First-principles data

the ThPt$_{2}$(100) surface in I4/mmm (8.3-Å-thick slab) was studied in DFT-r2SCAN, where its electron work function equals 3.88 eV.
Ca$_{2}$Bi$_{2}$O$_{7}$ in Imma was studied in DFT-HSE06, where its volume per atom equals 14.1 Å³ per atom.
Within DFT-HSE06, Zr$_{2}$Pd$_{2}$InSb in I$\bar{4}$2d is found to have a volume per atom of 21.2 Å³ per atom.
Within SCAN, an As-for-S substitution in CsLaS$_{2}$ in R$\bar{3}$m (1-in-14 replacement) is found to have a net μ$_{spin}$ per cell of 1 μ_B and a max. atomic spin moment m$_{s}$ of 0.337 μ_B.
The (100) surface of NdSF in P4/nmm (5.8 Å film) was studied in DFT-r2SCAN (remark: doubtful: the cell isn't fully relaxed), where its max. atomic spin moment m$_{s}$ equals 3.009 μ_B.
Within DFT-r2SCAN, a neutral Ba vacancy in BaCa$_{3}$Se$_{4}$ in P4/mmm (calculated in a cell of 32 atoms) is found to have a computed maximum gap around the Fermi energy of 2.649 eV and a computed highest occupied to lowest unoccupied eigenvalue gap of 0.000 eV.
Within DFT-PBEsol, a Mo-for-In substitution in Pd$_{3}$In in Pm$\bar{3}$m (1-in-8 replacement) is found to have a ΔE$_{sub}$ of 0.64 eV.
Neutral S on the P site in Cs$_{2}$NiP$_{2}$S$_{6}$ in P2$_{1}$/c (calculated in a cell of 44 atoms) was studied in r2SCAN50, where its computed maximum gap around the Fermi energy equals 5.035 eV, its computed highest occupied to lowest unoccupied eigenvalue gap equals 5.035 eV, its net μ$_{spin}$ per cell equals 7 μ_B and its max. atomic spin moment m$_{s}$ equals 1.779 μ_B.
Within SevenNet-l3i5 (machine-learned potential), LaRu$_{2}$Si$_{2}$N in I4/mmm is found to have a volume per atom of 16.6 Å³ per atom.
V substituting for Nb in TaNb2W4Mo in Pmmm (1 in 8) was studied in DFT-HSE06, where its density of states N(E) averaged over approximately E$_{F}$ ± 0.4 eV equals 0.444 states/eV per atom.
A neutral Pt vacancy in TiPtAu in I4mm (calculated in a cell of 27 atoms) was studied in DFT-PBEsol (remark: doubtful: the average over energy may be far from the value at the Fermi level itself, and can even change the other way), where its density of states N(E) averaged over approximately E$_{F}$ ± 0.4 eV equals 0.492 states/eV per atom.
the La$_{3}$Rh$_{2}$In$_{3}$(010) surface in C2/m (7.2-Å-thick slab) was studied in DFT-r2SCAN, where its density of states N(E) averaged over approximately E$_{F}$ ± 0.2 eV equals 0.737 states/eV per atom.
Within DFT-HSE06, a two-dimensional structure of WMoVSe$_{6}$ is found to have an ionization potential (IP) of 5.77 eV.
A Na-for-K substitution in KHO in P2$_{1}$/c (1-in-24 replacement) was studied in DFT (LDA) (remark: doubtful: the cells may differ in a second way, such as a distortion that only some of them made, so their differences needn't come from the stated change), where its computed maximum gap around the Fermi energy equals 3.437 eV and its computed highest occupied to lowest unoccupied eigenvalue gap equals 3.437 eV.
Mg$_{2}$Pd$_{3}$Sn$_{3}$ in P6$_{3}$/mcm was studied in DFT-HSE06 (remark: doubtful: it includes the strain energy of another functional's geometry), where its formation enthalpy equals -0.59 eV per atom.
Within HSEsol, a two-dimensional structure of HfTiSe$_{4}$ is found to have an ionization potential (IP) of 5.79 eV.